Calculated properties

formula  space group  functional  result
BaAl$_{2}$Ti$_{2}$O$_{8}$  P$\bar{3}$  r2SCAN  C$_{13}$ 52.78 GPa; C$_{33}$ 101.9 GPa; C$_{44}$ 24.40 GPa; ν (Hill average) 0.334; polycrystalline longitudinal elastic wave velocity v$_{l}$ 5.998 km/s; transverse elastic wave velocity in the polycrystal 2.995 km/s
Sc$_{5}$GeS$_{4}$  I4/m  r2SCAN  mean density of states in a window of roughly ±0.2 eV centred on E$_{F}$ 0.428 states/eV per atom